DFT results

At the r²SCAN on HSE06 geometries level, iron on a lattice site (FeSi) in diamond cubic silicon (charge 0, spin 2, about Cs symmetry, nucleus: Fe with 4 Si at 2.39 to 2.44 Å, part of the defect and with the most spin) shows a Voronoi spin population of the atom of 3.382 electrons.